PBE+D3 run on Cd₈Zn₄Se₅S₃Te₄ (P1, no. 1) finished: mean electron mass = 0.09 m_e
PBE run on ZnCd4SSe2Te2 (Cm) finished: mean electron mass = 0.06 m_e